At the r²SCAN level, AgRhIrO6 (P-31c) shows a magnetic moment per atom of 0.00 μB/atom.